DFT results

Compound & Symmetry & Case & Theory & Remark & Result \\
\hline
aqueous cleavage of the Si-C bond of SiF3-C≡CH (a cluster model of a low-k film, as made or after a plasma) by water & - & 3 additional explicit water molecules, pure water, associative mechanism & ωB97M-V/SMD//B3LYP-D4 & this method missed its lab check; in ωB97M-V/SMD it lies below a neighboring minimum, so is no barrier from that side & TS2 free energy referenced to the free reactants (H-transfer step, T = 25 °C) 3.4 kJ/mol \\
reaction of the SiGe model cluster GeH(SiH₃)₂-SiH₃ with HF₂⁻ and NH₄⁺ in water that breaks the Ge–Si bond & - & with 3 extra waters treated explicitly, 1 mol L⁻¹ preassembled etchant, direct pathway involving no adduct & r2SCAN-D4/SMD//B3LYP-D4 & this method missed its lab check; ωB97M-V's barriers for Ge and SiGe are far above those from measured etch rates & Gibbs energy of activation at 25 °C taken as the largest increase from the reactants or any preceding minimum 173.2 kJ/mol; log₁₀(k_TST/s⁻¹) per bond (25 °C, [preassociated etchant] = 1 M) -17.6 \\
bare monoclinic ZrO₂(-111) & - & reaction TiCl4 → TiCl3* + Cl* (dissociative adsorption), simulation cell of area 1.33 nm² & r2SCAN+rVV10 & - & equilibrium length of the product's newly created Ti-O bond 1.78 Å; equilibrium length of the product's newly created Cl-Zr bond 2.92 Å \\
hydroxylated wurtzite ZnO(10-10), with 3.0 terminal OH, 3.0 bridging OH and 3.0 H2O per nm² & - & Si atom (in C3H9Si; bonded to 3 C, and to O of the surface) of the adsorbed product of the step O-H* + SiMe3(NMe2) → O-SiMe3* + HNMe2, coverage 0.75 per nm² & PBEsol ΔSCF on r2SCAN+rVV10 geometries & not checked against measurements; the product may have lower forms & Si 2p3/2 BE shift relative to gas-phase TMSDMA (Si bonded to N and 3 C) -0.90 eV \\
S-adsorbed Nb(110) (θ = 6.5 S/nm², initially adsorbate-free surface) & - & reaction H2S(g) → S(surface) + H2(g), cell area 0.92 nm² & rev-vdW-DF2//r2SCAN+rVV10 & r2SCAN+rVV10 missed its lab check & mean differential reaction energy over the range from zero to this coverage -3.09 eV \\
θ-alumina & C2/m, No. 12 & oxygen-site vacancy (V_O), O site type: 3 × Al at mean 1.79 Å, spin polarization 0 μB at q = 0 and 1 μB at q = -1 & DD-r2SCAN & such barriers missed their lab check, and real ones can be far lower & height of the crossing point above the initial-state minimum in the configuration coordinate diagram, electron capture at q = 0 0.03 eV; Marcus barrier height for electron trapping at the defect with charge 0 0.03 eV \\
rutile-phase TiO₂ doped substitutionally with 1 Dy in place of Ti and interstitially with 1 H per 16 formula units & - & most favorable arrangement found, P1 symmetry, no external stress & r2SCAN+rVV10 & not checked against measurements; the rutile cell can't hold a distortion that may lower it; 4f levels left out & theoretical energy band gap 2.30 eV \\
an O vacancy with added N near the interface of amorphous ZrO2 on amorphous Al2O3 & - & 0.1 Å into the amorphous Al2O3 from interface 1 & HISS & one site in one model; includes a wider rearrangement of the stack; a lower structure may be missing; not checked against measurements & DFT reaction energy of passivation against N₂ molecules, E_F at mid-gap in amorphous ZrO₂ (negative values exothermic) 1.82 eV; passivation energy relative to NH₃ less 3/2 H₂, E_F at midgap of amorphous ZrO₂ (negative if exothermic) 3.05 eV \\
polar orthorhombic Hf₀.₅Zr₀.₅O₂ (space group 29) with cation-site Sr at 6.25% and compensating O vacancies on 3.12% of the O sublattice & - & (001) film, +2% biaxial strain, Hf₁₅Zr₁₅Sr₂O₆₂ SQS cell, single domain, axis 1 = long axis, axis 3 ∥ P (fluorite reference) & PBEsol & not checked against measurements & piezoelectric tensor element e33 -1.89 C m⁻²; piezoelectric tensor element e31 -2.44 C m⁻²; piezoelectric tensor element e32 -2.06 C m⁻²; piezoelectric tensor element e15 -0.65 C m⁻²; piezoelectric tensor element e24 0.36 C m⁻² \\
N absorbed interstitially just under the (111) surface of Pt & - & nitrogen overlayer of 10.6 atoms/nm² (5 per cell), most loosely bound atom at its most stable interstitial site 2.15–4.3 Å deep, others left adsorbed & rev-vdW-DF2 & - & maximum displacement d_max of any host atom in response to all N in the supercell 0.78 Å; host-lattice strain energy per cell due to all N atoms 1.97 eV \\
amorphous In-Ga-O with In:Ga = 3:1 & - & In atom (neighbours O at 1.99, 2.01, 2.08 and 2.13 Å; nearest metal Ga at 3.14 Å; 2.59 Å from the defect) at interstitial H (charge +1; as a hydroxyl; nearest metals Ga at 2.5 Å, In at 2.6 Å, In at 2.9 Å, In at 3.0 Å and In at 3.1 Å) & r²SCAN & not checked against measurements; a learned potential made the glass; without the cell's charged background, about 0.2 eV higher per unit of positive charge; with the core hole its sign may differ & initial-state indium 1s core-electron binding energy minus its mean value in the film without defects 0.71 eV; initial-state contribution to the In 1s binding energy shift, referenced to the same atom with no defect present 0.46 eV \\
reaction Rh(MeCp)(chd)(g) + 5/4 chd(g) → Rh(s) + 13/4 C6H6(g) + 11/4 H2(g) & - & chd: 1,3-cyclohexadiene & ωB97M(2) with measured sublimation enthalpies & the same calculation in ωB97M-V missed its lab check & reaction enthalpy at 298 K -0.38 eV \\
amorphous Ga-Zn oxide (Ga:Zn = 5:1) & - & O atom (bonded to 2 Ga and 1 Zn at 1.82 to 2.06 Å), defect-free, quenched sample 3 & r²SCAN & such values missed their lab check; a learned potential made the glass & electric quadrupole coupling constant C_Q of the O-17 nucleus 5.51 MHz; quadrupole asymmetry parameter η 0.41 \\
heavily As-doped ZnO (P6₃mc) at a doping level of 5.9×10²⁰ cm⁻³ (1.39% of Zn replaced) & - & neutral-dopant supercell, cell held at the pristine r2SCAN lattice, mirror-only site symmetry, spin-orbit coupling omitted & LAK on r2SCAN geometries & not checked against measurements; another form is close in energy, and other methods may prefer it & shift of the lowest split CBM level upon doping -1.163 eV; spectral weight of the lowest level of the split conduction band edge 11 %; dopant-induced shift of the second-lowest CBM sublevel 0.144 eV; fraction of conduction-band-edge spectral weight in the second lowest of the split levels 86 % \\
fluorinated silica glass (SiOF) at 7 at.% F (simulated as Si₃₆F₈O₆₈) & - & reaction Si-F + H2S → Si-SH + HF of one molecule with one Si-F bond, single 1.58 Å bond chosen as typical, d(Si–F) = 1.58 Å and d(Si–O) = 1.61, 1.61, 1.61 Å at the attacked Si, leaving F coordinated to 1 Si & PBE0-D3(BJ) on r2SCAN+rVV10 geometries & barely checked against measurements; the glass is a bond-switching model; probably about 0.2 eV too low, to judge by coupled cluster on molecules & E(TS) − E(free molecule) − E(empty glass) 1.81 eV; activation energy relative to the molecule's lowest-energy state next to the bond 1.04 eV \\
V_O with added H near the a-Al₂O₃/a-SiO₂ interface & - & depth in a-Al₂O₃ = 1.2 Å, relative to interface 2 & HISS & one site in one model; a metastable level in HSE06; the same calculation in HSE06 missed its lab check & (+1/0) charge transition level above the VBM of amorphous Al₂O₃ 5.93 eV; (0/-1) charge transition level above the VBM of amorphous Al₂O₃ 3.92 eV \\